Calculated properties

[ωB97M-V//ωB97X-D3(BJ)] gaseous Y(MeCp)3, name: tris(methylcyclopentadienyl)yttrium: C 2p character of the vertically ionized orbital = 98 %, root-mean-square (RMS) radius of the orbital from which the electron is removed in vertical ionization = 2.9 angstrom
[ωB97M-V//ωB97X-D3(BJ)] gaseous La(iPrCp)3, name: tris(isopropylcyclopentadienyl)lanthanum: C 2p character of the vertically ionized orbital = 97 %, root-mean-square (RMS) radius of the orbital from which the electron is removed in vertical ionization = 3.0 angstrom
[ωB97M-V//ωB97X-D3(BJ)] gaseous ZrCp2Cl2, name: dichlorobis(cyclopentadienyl)zirconium: C 2p character of the vertically ionized orbital = 72 %, Cl 3p character of the vertically ionized orbital = 20 %, Zr 4d character of the vertically ionized orbital = 6 %, root-mean-square (RMS) radius of the orbital from which the electron is removed in vertical ionization = 2.6 angstrom
[ωB97M-V//ωB97X-D3(BJ)] gaseous ZnEt(OH), name: ethyl(hydroxo)zinc: C 2p character of the vertically ionized orbital = 58 %, O 2p character of the vertically ionized orbital = 17 %, H 1s character of the vertically ionized orbital = 11 %, Zn 4s character of the vertically ionized orbital = 9 %, root-mean-square (RMS) radius of the orbital from which the electron is removed in vertical ionization = 1.9 angstrom
[ωB97M-V//ωB97X-D3(BJ)] gaseous HfCpF3, name: (cyclopentadienyl)trifluorohafnium: C 2p character of the vertically ionized orbital = 86 %, Hf 5d character of the vertically ionized orbital = 7 %, F 2p character of the vertically ionized orbital = 5 %, root-mean-square (RMS) radius of the orbital from which the electron is removed in vertical ionization = 1.8 angstrom
[ωB97M-V//ωB97X-D3(BJ)] gaseous IrCp(CO)(CNMe), name: carbonyl(cyclopentadienyl)(methyl isocyanide)iridium: C 2p character of the vertically ionized orbital = 49 %, Ir 5d character of the vertically ionized orbital = 33 %, N 2p character of the vertically ionized orbital = 8 %, O 2p character of the vertically ionized orbital = 6 %, root-mean-square (RMS) radius of the orbital from which the electron is removed in vertical ionization = 2.2 angstrom
[ωB97M-V//ωB97X-D3(BJ)] gaseous Rh(C5Me5)(C2H4), name: (ethylene)(pentamethylcyclopentadienyl)rhodium: C 2p character of the vertically ionized orbital = 53 %, Rh 4d character of the vertically ionized orbital = 39 %, H 1s character of the vertically ionized orbital = 6 %, root-mean-square (RMS) radius of the orbital from which the electron is removed in vertical ionization = 2.0 angstrom
[ωB97M-V//ωB97X-D3(BJ)] gaseous SnH3(vinyl), name: trihydrido(vinyl)tin: C 2p character of the vertically ionized orbital = 85 %, H 1s character of the vertically ionized orbital = 10 %, root-mean-square (RMS) radius of the orbital from which the electron is removed in vertical ionization = 1.7 angstrom
[ωB97M-V//ωB97X-D3(BJ)] gaseous Li(allyl), name: (allyl)lithium: C 2p character of the vertically ionized orbital = 96 %, root-mean-square (RMS) radius of the orbital from which the electron is removed in vertical ionization = 1.8 angstrom
[ωB97M-V//ωB97X-D3(BJ)] gaseous SnEt2Cl2, name: dichlorodiethyltin: C 2p character of the vertically ionized orbital = 58 %, Cl 3p character of the vertically ionized orbital = 17 %, H 1s character of the vertically ionized orbital = 11 %, Sn 5p character of the vertically ionized orbital = 10 %, root-mean-square (RMS) radius of the orbital from which the electron is removed in vertical ionization = 2.4 angstrom
[ωB97M-V//ωB97X-D3(BJ)] gaseous CFI2, name: fluorodiiodomethyl radical: C 2p character of the vertically ionized orbital = 44 %, I 5p character of the vertically ionized orbital = 38 %, F 2p character of the vertically ionized orbital = 8 %, C 2s character of the vertically ionized orbital = 6 %, root-mean-square (RMS) radius of the orbital from which the electron is removed in vertical ionization = 1.9 angstrom
[ωB97M-V//ωB97X-D3(BJ)] gaseous ZnMe(OH), name: hydroxo(methyl)zinc: C 2p character of the vertically ionized orbital = 50 %, O 2p character of the vertically ionized orbital = 39 %, hole-orbital weight outside the occupied free-atom shells (vertical ionization) = 4 %, root-mean-square (RMS) radius of the orbital from which the electron is removed in vertical ionization = 2.0 angstrom
[ωB97M-V//ωB97X-D3(BJ)] gaseous SnMe3Cl, name: chlorotrimethyltin: C 2p character of the vertically ionized orbital = 52 %, Cl 3p character of the vertically ionized orbital = 30 %, Sn 5p character of the vertically ionized orbital = 8 %, H 1s character of the vertically ionized orbital = 4 %, root-mean-square (RMS) radius of the orbital from which the electron is removed in vertical ionization = 2.2 angstrom
[ωB97M-V//ωB97X-D3(BJ)] gaseous GeH3Ph, name: phenylgermane: C 2p character of the vertically ionized orbital = 94 %, H 1s character of the vertically ionized orbital = 4 %, root-mean-square (RMS) radius of the orbital from which the electron is removed in vertical ionization = 2.0 angstrom
[ωB97M-V//ωB97X-D3(BJ)] gaseous GeMe2(OH)2, name: dihydroxydimethylgermane: C 2p character of the vertically ionized orbital = 44 %, O 2p character of the vertically ionized orbital = 40 %, Ge 4p character of the vertically ionized orbital = 6 %, H 1s character of the vertically ionized orbital = 4 %, root-mean-square (RMS) radius of the orbital from which the electron is removed in vertical ionization = 2.0 angstrom
[ωB97M-V//ωB97X-D3(BJ)] gaseous Zr(CH2tBu)Cl3, name: trichloro(neopentyl)zirconium: C 2p character of the vertically ionized orbital = 67 %, Zr 4d character of the vertically ionized orbital = 17 %, H 1s character of the vertically ionized orbital = 6 %, root-mean-square (RMS) radius of the orbital from which the electron is removed in vertical ionization = 1.8 angstrom
[ωB97M-V//ωB97X-D3(BJ)] gaseous CH2NHMe, name: methylaminomethyl radical: C 2p character of the vertically ionized orbital = 65 %, N 2p character of the vertically ionized orbital = 27 %, root-mean-square (RMS) radius of the orbital from which the electron is removed in vertical ionization = 1.5 angstrom
[ωB97M-V//ωB97X-D3(BJ)] gaseous CrO2Me2, name: dimethyldioxochromium: C 2p character of the vertically ionized orbital = 49 %, O 2p character of the vertically ionized orbital = 34 %, Cr 3d character of the vertically ionized orbital = 11 %, root-mean-square (RMS) radius of the orbital from which the electron is removed in vertical ionization = 1.8 angstrom
[ωB97M-V//ωB97X-D3(BJ)] gaseous CH2=C=CH2, name: allene: C 2p character of the vertically ionized orbital = 89 %, H 1s character of the vertically ionized orbital = 8 %, root-mean-square (RMS) radius of the orbital from which the electron is removed in vertical ionization = 1.5 angstrom
[ωB97M-V//ωB97X-D3(BJ)] gaseous Ge(allyl)2, name: bis(allyl)germanium: C 2p character of the vertically ionized orbital = 47 %, Ge 4p character of the vertically ionized orbital = 32 %, Ge 4s character of the vertically ionized orbital = 13 %, H 1s character of the vertically ionized orbital = 4 %, root-mean-square (RMS) radius of the orbital from which the electron is removed in vertical ionization = 2.2 angstrom
[ωB97M-V//ωB97X-D3(BJ)] gaseous Hf(tBu)Cl3, name: (tert-butyl)trichlorohafnium: C 2p character of the vertically ionized orbital = 54 %, H 1s character of the vertically ionized orbital = 17 %, Hf 5d character of the vertically ionized orbital = 17 %, root-mean-square (RMS) radius of the orbital from which the electron is removed in vertical ionization = 1.8 angstrom
[ωB97M-V//ωB97X-D3(BJ)] gaseous PtMe(cod), name: (1,5-cyclooctadiene)(methyl)platinum: C 2p character of the vertically ionized orbital = 35 %, Pt 5d character of the vertically ionized orbital = 32 %, Pt 6s character of the vertically ionized orbital = 24 %, hole-orbital weight outside the occupied free-atom shells (vertical ionization) = 4 %, root-mean-square (RMS) radius of the orbital from which the electron is removed in vertical ionization = 1.9 angstrom
[ωB97M-V//ωB97X-D3(BJ)] gaseous Ru(dmbd)(CO)3, name: tricarbonyl(2,3-dimethylbutadiene)ruthenium: C 2p character of the vertically ionized orbital = 44 %, Ru 4d character of the vertically ionized orbital = 34 %, C 2s character of the vertically ionized orbital = 8 %, O 2p character of the vertically ionized orbital = 6 %, H 1s character of the vertically ionized orbital = 5 %, root-mean-square (RMS) radius of the orbital from which the electron is removed in vertical ionization = 2.0 angstrom
[ωB97M-V//ωB97X-D3(BJ)] gaseous Hf(tBu)(OMe)3, name: (tert-butyl)trimethoxohafnium: C 2p character of the vertically ionized orbital = 56 %, H 1s character of the vertically ionized orbital = 17 %, Hf 5d character of the vertically ionized orbital = 13 %, Hf 6s character of the vertically ionized orbital = 5 %, root-mean-square (RMS) radius of the orbital from which the electron is removed in vertical ionization = 1.8 angstrom